First-principles data

1. HgCdSeTe (P3m1, no. 156), under uniaxial strain of +2.4% in the [1-100] direction, other dimensions fixed: SOGGA energy relative to the unstrained cell 3.156 meV/atom, uniaxial stress, positive in tension 1.498 GPa
2. LaCrCl2F4 (I4/mmm), +2% biaxial strain in the (001) plane, other dimensions held: MACE-MPA-0 (machine-learned potential) energy relative to the unstrained cell 10.09 meV/atom, mean in-plane stress, positive in tension 3.188 GPa
3. RhSn$_2$ (Cmce, no. 64), ε_[100] = +2%, uniaxial: HSE12 energy relative to the unstrained cell 3.654 meV/atom, uniaxial stress, positive in tension 3.093 GPa
4. stannite Cu2ZnGeSe4 (I-42m), -1% biaxial strain in the (100) plane: DFT (PBEsol) energy relative to the unstrained cell 1.065 meV/atom, mean in-plane stress, positive in tension -0.812 GPa